Q: What does r2SCAN+U give for ZrInMnF₇ [#63]?
A: The nearest-neighbour Zr–F distance is 2.03 Å, the nearest-neighbour Mn–F distance is 2.12 Å and the nearest-neighbour In–F distance is 2.90 Å.

Q: What does DFT-r2SCAN give for Pd₃Si [#62]?
A: The average QTAIM charge of Pd is -0.35 e and the average QTAIM charge of Si is 1.05 e.

Task: estimate the DFT-HSE06 result for NiSiF6 [P-31c].
Answer: calculated Eg 6.54 eV

Task: estimate the DFT-r2SCAN result for CoFeHf [#74].
Answer: EFG Vzz (Hf) 4.06 ×10²¹ V/m², electric field gradient asymmetry η at the hafnium nucleus 0.31, Hf quadrupolar coupling constant CQ (absolute value) 331 MHz, maximum hafnium nuclear quadrupole resonance (NQR) frequency 70.2 MHz, EFG Vzz (Fe) -3.53 ×10²¹ V/m² and electric field gradient asymmetry η at the iron nucleus 0.08